Zn4SeS3 in P-43m, cubic, hydrogen in an interstitial position, chemically ordered alloy by hybrid DFT (HSE06) => nearest-neighbor H-S distance (charge state +1) 1.32 Å